Computed values

Crystal  Symmetry  Theory  Result
Ca₂SnZn  P2₁/m  r2SCAN meta-GGA  elastic stiffness constant C11 82.2 GPa; elastic stiffness constant C12 24.5 GPa; elastic stiffness constant C13 19.6 GPa; elastic stiffness constant C22 79.5 GPa; elastic stiffness constant C23 27.2 GPa; elastic stiffness constant C33 55.3 GPa
Ta2GaC  R-3m  r2SCAN meta-GGA  elastic stiffness constant C11 336 GPa; elastic stiffness constant C12 118 GPa; elastic stiffness constant C13 136 GPa; elastic stiffness constant C33 300 GPa; elastic stiffness constant C44 35.7 GPa; elastic stiffness constant C14 -0.6 GPa
Ag₂BiCsS₃  P2₁/c  r²SCAN+rVV10  elastic stiffness constant C44 18.0 GPa; elastic stiffness constant C55 12.3 GPa; elastic stiffness constant C66 2.1 GPa; elastic stiffness constant C15 4.6 GPa; elastic stiffness constant C25 1.5 GPa; elastic stiffness constant C35 -6.0 GPa
Na3Ca2AuO6  C2/m  r2SCAN meta-GGA  elastic stiffness constant C11 175 GPa; elastic stiffness constant C12 52.9 GPa; elastic stiffness constant C13 44.2 GPa; elastic stiffness constant C22 163 GPa; elastic stiffness constant C23 36.0 GPa; elastic stiffness constant C33 131 GPa